| crystal | system | functional | remark | result |
|---|---|---|---|---|
| charge-compensated Y/Ti co-doped polar orthorhombic Hf₀.₅Zr₀.₅O₂ (Pca2_1) with Y on 12.5% and Ti on 6.25% of cation sites and vacancies on 3.12% of O sites | zero stress, one Hf₁₃Zr₁₃Y₄Ti₂O₆₂ SQS supercell, coherent switching, oxygen moving across the cation planes, Pbcm pathway | HSE06 on r2SCAN+rVV10 geometries | not checked against measurements | activation barrier for ferroelectric switching 156.2 meV per formula unit |
| monoclinic hafnia | boron dopant on a hafnium site, charge +1, spin 1, about C1 symmetry, nucleus: B with 3 O at 1.36 to 1.40 Å and 1 Hf at 2.55 Å, part of the defect, 3.08 Å from the atom with the most spin | HSE | a lower, rearranged state exists; in a test radical the isotropic part was over 25% off the all-electron value | isotropic component of the boron-11 hyperfine interaction -0.18 MHz; ¹¹B anisotropic hyperfine constant b (A∥ = a + 2b) -0.33 MHz |
| gas-phase reaction GeH3(NEt2) → GeH2(NEt2) + H | - | a collision-limit estimate on ωB97M(2)//PBE0-D3(BJ) | not checked against measurements | upper-bound log10 k(p→∞) at 200 °C, with k in s⁻¹ -20.0; upper-bound log10 k(p→∞) at 300 °C, with k in s⁻¹ -13.6; upper-bound log10 k(p→∞) at 400 °C, with k in s⁻¹ -9.1 |
| amorphous In-Ga-Zn-O (In:Ga:Zn = 1:3:2) | O atom (neighbours Ga at 1.84 Å (which has 4 O), In at 2.03 Å (5 O), Zn at 2.13 Å (5 O); 2.58 Å from the defect) at interstitial H (charge -1; as H on metal; nearest metals Zn at 1.7 Å, In at 1.8 Å, Ga at 2.8 Å, In at 3.2 Å and Zn at 3.2 Å) | LAK ΔSCF on r2SCAN geometries | not checked against measurements; a learned potential made the glass; the structure isn't a minimum in HSE06; usually not the lowest form at this charge; without the cell's charged background, about 0.2 eV higher per unit of positive charge | O 1s XPS binding energy shift vs. the mean over O atoms in the defect-free film -0.33 eV |